formula  system  theory  remark  net GPC (Rh, 100 °C) [atoms/nm²]
thermal ALD Rh on Rh(111), pulse sequence Rh(CH2CHCH2)3 → 1,3-cyclohexadiene  doses: 10 Pa for 2 s then 100 Pa for 10 s, with 5 s purges, chd: 1,3-cyclohexadiene  a mean-field microkinetic model on rev-vdW-DF2 (worse than guessing on published processes)  this model missed its lab check; the model has no sink for the precursor's carbon, so any that stays limits growth; no growth of Rh; that may be false, as this functional puts deposition too far uphill  0.096